First-principles data

We ran DFT-r2SCAN on orthorhombic ZrVFe [Imma] and found that its 450 nm reflectance is 54 %, its 550 nm reflectance is 60 %, its 633 nm reflectance is 62 % and its 650 nm reflectance is 63 %.
When cubic BaAu$_{4}$Bi [F$\bar{4}$3m] is calculated with DFT-r2SCAN, the 450 nm reflectance is 62 %, the 550 nm reflectance is 47 %, the 633 nm reflectance is 59 % and the 650 nm reflectance is 57 %.
We ran DFT-r2SCAN on SrZrPd2 [P4/mmm] and found that its 450 nm reflectance is 42 %, its 550 nm reflectance is 51 %, its 633 nm reflectance is 57 % and its 650 nm reflectance is 58 %.
When YSi3 [Cmcm] is calculated with DFT-r2SCAN, the 450 nm reflectance is 52 %, the 550 nm reflectance is 59 %, the 633 nm reflectance is 62 % and the 650 nm reflectance is 61 %.
When tetragonal Ti$_{4}$MoGa$_{3}$ [I4/mmm] is calculated with DFT-r2SCAN, the 450 nm reflectance is 54 %, the 550 nm reflectance is 53 %, the 633 nm reflectance is 57 % and the 650 nm reflectance is 57 %.
When cubic ZrFe$_{4}$Ni [F$\bar{4}$3m] is calculated with DFT-r2SCAN, the 450 nm reflectance is 54 %, the 550 nm reflectance is 60 %, the 633 nm reflectance is 66 % and the 650 nm reflectance is 66 %.
When tetragonal Cu$_{2}$MgGaS$_{4}$ [I$\bar{4}$2m] is calculated with DFT-r2SCAN, the 450 nm reflectance is 16 %, the 550 nm reflectance is 11 %, the 633 nm reflectance is 11 % and the 650 nm reflectance is 11 %.
When tetragonal YRuIrP$_{2}$ [I$\bar{4}$m2] is calculated with DFT-r2SCAN, the 450 nm reflectance is 43 %, the 550 nm reflectance is 48 %, the 633 nm reflectance is 55 % and the 650 nm reflectance is 55 %.
When rhombohedral Zr$_{5}$As$_{2}$Te$_{4}$ [R$\bar{3}$m] is calculated with r²SCAN+rVV10, the 450 nm reflectance is 45 %, the 550 nm reflectance is 46 %, the 633 nm reflectance is 51 % and the 650 nm reflectance is 51 %.
When monoclinic Sc$_{6}$AsTe$_{3}$Se$_{2}$ [C2/m] is calculated with DFT-r2SCAN, the 450 nm reflectance is 25 %, the 550 nm reflectance is 24 %, the 633 nm reflectance is 30 % and the 650 nm reflectance is 32 %.
We ran DFT-r2SCAN on monoclinic Ba$_{3}$PtAu [C2/m] and found that its 450 nm reflectance is 27 %, its 550 nm reflectance is 38 %, its 633 nm reflectance is 43 % and its 650 nm reflectance is 45 %.
We ran DFT-r2SCAN on orthorhombic YbRhIn [Pnma] and found that its 450 nm reflectance is 51 %, its 550 nm reflectance is 55 %, its 633 nm reflectance is 58 % and its 650 nm reflectance is 59 %.
When tetragonal NiAgIn$_{4}$ [P4/mmm] is calculated with DFT-r2SCAN, the 450 nm reflectance is 75 %, the 550 nm reflectance is 71 %, the 633 nm reflectance is 60 % and the 650 nm reflectance is 58 %.
When trigonal AgNi$_{2}$S$_{3}$ [P$\bar{3}$m1] is calculated with DFT-r2SCAN, the 450 nm reflectance is 50 %, the 550 nm reflectance is 46 %, the 633 nm reflectance is 52 % and the 650 nm reflectance is 52 %.
When orthorhombic YZrZn$_{10}$ [Pmmm] is calculated with DFT-r2SCAN, the 450 nm reflectance is 53 %, the 550 nm reflectance is 51 %, the 633 nm reflectance is 51 % and the 650 nm reflectance is 51 %.
When Y6P5Te [C2/m] is calculated with DFT-r2SCAN, the 450 nm reflectance is 35 %, the 550 nm reflectance is 35 %, the 633 nm reflectance is 34 % and the 650 nm reflectance is 34 %.
When Ba2LuO4 [I4/mmm] is calculated with DFT-r2SCAN, the 450 nm reflectance is 4 %, the 550 nm reflectance is 30 %, the 633 nm reflectance is 31 % and the 650 nm reflectance is 30 %.
When orthorhombic Zr$_{2}$PtN [Cmcm] is calculated with DFT-r2SCAN, the 450 nm reflectance is 47 %, the 550 nm reflectance is 53 %, the 633 nm reflectance is 52 % and the 650 nm reflectance is 53 %.
We ran DFT-r2SCAN on monoclinic Ni$_{2}$Cu$_{8}$Zn [C2/m] and found that its 450 nm reflectance is 59 %, its 550 nm reflectance is 63 %, its 633 nm reflectance is 66 % and its 650 nm reflectance is 66 %.
We ran DFT-r2SCAN on LaRuIn [C2/m] and found that its 450 nm reflectance is 54 %, its 550 nm reflectance is 54 %, its 633 nm reflectance is 58 % and its 650 nm reflectance is 58 %.
We ran DFT-r2SCAN on rhombohedral La$_{3}$Ir$_{7}$Ga$_{2}$ [R$\bar{3}$m] and found that its 450 nm reflectance is 57 %, its 550 nm reflectance is 62 %, its 633 nm reflectance is 65 % and its 650 nm reflectance is 65 %.
When orthorhombic ZrWMo$_{14}$ [Cmmm] is calculated with DFT-r2SCAN, the 450 nm reflectance is 60 %, the 550 nm reflectance is 60 %, the 633 nm reflectance is 61 % and the 650 nm reflectance is 61 %.
We ran DFT-r2SCAN on tetragonal LaPt$_{2}$Ag$_{2}$ [I4/mmm] and found that its 450 nm reflectance is 43 %, its 550 nm reflectance is 50 %, its 633 nm reflectance is 50 % and its 650 nm reflectance is 50 %.
When cubic PdBi$_{2}$ [Fm$\bar{3}$m] is calculated with r²SCAN+rVV10, the 450 nm reflectance is 70 %, the 550 nm reflectance is 64 %, the 633 nm reflectance is 63 % and the 650 nm reflectance is 63 %.
When hexagonal Zr$_{3}$Rh$_{2}$IrGa$_{3}$ [P$\bar{6}$2m] is calculated with DFT-r2SCAN, the 450 nm reflectance is 52 %, the 550 nm reflectance is 54 %, the 633 nm reflectance is 49 % and the 650 nm reflectance is 48 %.
We ran DFT-r2SCAN on orthorhombic MgIrIn [Fddd] and found that its 450 nm reflectance is 39 %, its 550 nm reflectance is 40 %, its 633 nm reflectance is 42 % and its 650 nm reflectance is 44 %.
We ran DFT-r2SCAN on KAgPb2 [Cmcm] and found that its 450 nm reflectance is 58 %, its 550 nm reflectance is 52 %, its 633 nm reflectance is 51 % and its 650 nm reflectance is 52 %.
We ran DFT-r2SCAN on orthorhombic HfRhGe$_{2}$ [Pbam] and found that its 450 nm reflectance is 48 %, its 550 nm reflectance is 48 %, its 633 nm reflectance is 48 % and its 650 nm reflectance is 47 %.
We ran DFT-r2SCAN on tetragonal CrMnNi$_{2}$ [I4/mmm] and found that its 450 nm reflectance is 66 %, its 550 nm reflectance is 67 %, its 633 nm reflectance is 66 % and its 650 nm reflectance is 65 %.
We ran DFT-r2SCAN on orthorhombic La$_{2}$IrCu [Amm2] and found that its 450 nm reflectance is 50 %, its 550 nm reflectance is 52 %, its 633 nm reflectance is 56 % and its 650 nm reflectance is 56 %.
We ran DFT-r2SCAN on orthorhombic Nb$_{12}$ZnAl$_{3}$ [Pmmm] and found that its 450 nm reflectance is 55 %, its 550 nm reflectance is 60 %, its 633 nm reflectance is 61 % and its 650 nm reflectance is 62 %.
We ran DFT-r2SCAN on IrAgB [Fdd2] and found that its 450 nm reflectance is 47 %, its 550 nm reflectance is 48 %, its 633 nm reflectance is 49 % and its 650 nm reflectance is 49 %.